Calculated properties

At the r²SCAN+rVV10 level, the etch step *In + *OH + HCl(g) → *In-Cl + H2O(g) (HCl turning OH into H2O, with its Cl going to In; once the site has reacted with 1 HCl) on adsorbate-free amorphous InGaZnO₄ (1.16 nm² surface cell) (remark: one patch of a glass that a learned potential made; the reference surface relaxed to a lower form) shows an indium-chlorine distance in the transition-state geometry, for the bond that forms of 2.65 angstrom, an oxygen-hydrogen distance in the transition-state geometry, for the bond that forms of 1.37 angstrom, a chlorine-hydrogen distance in the transition-state geometry, for the bond that breaks of 1.44 angstrom, an oxygen-indium distance in the transition-state geometry, for the bond that breaks of 2.25 angstrom, an oxygen-gallium distance in the transition-state geometry, for the bond that breaks of 1.92 angstrom and a lower bound on the magnitude of the transition-state imaginary frequency of 389 cm^-1.